First-principles data

| crystal | system | method | remark | stable charge state q at EF = EV (4H-SiC) [e] | q at EF = E_CBM (4H-SiC) [e] |
|---|---|---|---|---|---|
| Ti on Si's site near the interface of nitrided SiO2 on the polar faces of 4H-SiC | 3.1 Å into the 4H-SiC from interface 1, the Si face, (0001), of 4H-SiC against nitrided SiO2 | r2SCAN | one site in one model; shallow levels aren't counted | 0.00 | -1 |